Computed values

Formula; Space group; Method; Result
TiSi6C7; R3m; r²SCAN; "density 3.327 g/cm³; mean distance to the nearest neighbour 1.897 Å; lattice constant a 3.105 Å; lattice constant c 53.89 Å; mean distance from the Ti site to its 4 nearest neighbours 2.001 Å"
CuZnBa2P2; P-6m2; r²SCAN; "density 5.370 g/cm³; mean distance to the nearest neighbour 2.696 Å; lattice constant a 4.146 Å; lattice constant c 9.669 Å; mean distance from the Zn site to its 3 nearest neighbours 2.394 Å"